First-principles data

With vdW-DF-cx, we obtain for LiCr3O8 in Pnnm, No. 58 (remark: not the ground state) a largest spin moment on one atom of 2.555 μB.
Calculations on Rb2MnC2O6 in Fdd2, No. 43 with r2SCAN yield a largest spin moment on one atom of 4.540 μB.
With r2SCAN, we obtain for CsBaNiO3 in Cmce, No. 64 a largest spin moment on one atom of 1.770 μB.
With PBE+U, we obtain for Na4FeNi3O8 in C2/m a largest spin moment on one atom of 4.000 μB.
With PBE+D2, we obtain for MnCoOS in Cm, No. 8 (uniaxial strain ∥ [010]: -2%) a largest spin moment on one atom of 3.589 μB.
With r2SCAN, we obtain for Zn2Mn3O8 in C2/m, No. 12 a largest spin moment on one atom of 2.858 μB.
With r2SCAN, we obtain for LiCr2Ga3O8 in R3m a largest spin moment on one atom of 2.920 μB.
With PBE, we obtain for Lu2Mn12P7 in Pm, No. 6 a largest spin moment on one atom of 2.550 μB.
With HSEsol, we obtain for Cr2AlO4 in I41/amd, No. 141 a largest spin moment on one atom of 2.834 μB.
With AM05+U, we obtain for CuFeC2O6 in R-3 a largest spin moment on one atom of 4.187 μB.
Calculations on LiLaMn2O6 in Pmc21, No. 26 with r2SCAN yield a largest spin moment on one atom of 2.920 μB.
With PBE, we obtain for LiCo3O6 in C2/m (+2% biaxial strain in the (001) plane) a largest spin moment on one atom of 0.537 μB.